Calculated properties

| Formula | System | Functional | Remark | Desorption energy of the etch product [eV] |
|---|---|---|---|---|
| fluorinated α-Al2O3(0001) with 15.3 F/nm² | reaction Al(hfac)2* + F* → Al vacancy + AlF(hfac)2(g) at a top Al atom (originally bonded to 3 O and 3 F), 1.37 nm^2 surface supercell | r2SCAN+rVV10 | not checked against measurements | 1.88 |